| Compound | Symmetry | Case | Functional | Result |
|---|---|---|---|---|
| hexagonal La₂Zn₃Al₆ | P6̄2m | - | r2SCAN meta-GGA | Vzz(La) -2.06 ×10²¹ V/m²; (Vxx − Vyy)/Vzz at the La site 0.00; absolute value of the nuclear quadrupole coupling constant of lanthanum 10.3 MHz; frequency of the uppermost La NQR line 2.20 MHz; Vzz(Zn) 0.54 ×10²¹ V/m²; (Vxx − Vyy)/Vzz at the Zn site 0.78 |
| monoclinic CsMgTiI₆ | C2 | - | r2SCAN+U+rVV10 | μ_0M_s 0.029 T |
| orthorhombic RbSr(BH₄)₃ | Pna2₁ | - | r2SCAN meta-GGA | formation energy from the elements -0.44 eV per atom |
| monoclinic Rb₂Sr₂NpO₆ | C2/m | - | r2SCAN meta-GGA | E above hull 13 meV/atom; E_coh 5.20 eV per atom; density 5.12 g/cm³; SOC-corrected formation energy -2.818 eV per atom |
| Co2AlB2 | P4/mbm | - | r2SCAN meta-GGA | formation energy from the elements -0.24 eV per atom |
| monoclinic ReH₂Br₆ | P2₁/c | - | r2SCAN+rVV10 | CBM effective mass 9.50 m_0 |
| tetragonal KNaAgPS₄ | I4̄ | - | HSE06 hybrid DFT | computed minimum direct band gap 3.24 eV; computed band gap with SOC 3.20 eV |
| rhombohedral CsTlB₂Cl₈ | R3̄ | - | r2SCAN+rVV10 | E above hull 8 meV/atom; E_coh 3.61 eV per atom; density 3.26 g/cm³; SOC-corrected formation energy -1.412 eV per atom |
| orthorhombic YZrIr | Pnma | 193Ir Mössbauer parameters | r2SCAN meta-GGA | δIS (Ir, rel. to Ir metal) 2.39 mm/s |
| orthorhombic EuSc₂Se₄ | Pnma | - | r2SCAN meta-GGA | shortest Sc–Se bond length 2.67 Å; shortest Eu–Se bond length 3.10 Å |
| MoPt2-type VPt₂ | - | - | r2SCAN meta-GGA | computed band gap with SOC 0.00 eV |
| tetragonal ScZrPd₆ | P4/mmm | - | r2SCAN meta-GGA | plasma frequency 3.96 eV; root-mean-square Fermi velocity 6.92 ×10⁵ m/s; ρ0λ product 23.3 ×10⁻¹⁶ Ω m²; lowest plasma frequency ωp 3.77 eV; largest intraband plasma frequency 4.06 eV; figure of merit ρλ along the optimal transport axis 21.9 ×10⁻¹⁶ Ω m² |